First-principles data

compound  symmetry  system  method  remark  result
Al6LuTh  P-6m2  -  r²SCAN  -  DOS within ~0.2 eV of EF 0.211 states/eV per atom
As3Ga4Sb  P-43m  -  MACE-MPA-0 (machine-learned potential)  -  maximum zone-centre phonon frequency ω_max of the modelled cell 235.2 1/cm; mixing energy relative to GaAs and GaSb in the F-43m structure 21.42 meV/atom
Al2AsP  R3m  (11-20) surface, slab thickness = 5.9 Å  PBE  doubtful: it includes the strain energy of another functional's geometry  surface energy γ 0.84 J/m²
OsRuB4  Pmm2  (110) surface, 4.9 Å film  PBEsol  -  DOS within ~0.2 eV of EF 0.390 states/eV per atom
double perovskite La2MgO6Ti  -  -  PBE  -  formation enthalpy -3.29 eV atom⁻¹
HfSn3Ge2Si2O16  P1  -  MACE-MPA-0 (machine-learned potential)  -  mean atomic volume 18.8 Å^3/atom
GaIn3S3Se3  P1  -  LDA  -  mixing energy relative to In3GaS6 and In3GaSe6 in the R3 structure 7.554 meV/atom
hexagonal lanthanum(III) chloride  P6_3/m  (0001) surface, slab thickness = 4.3 Å  PBE  -  ionisation energy 8.35 eV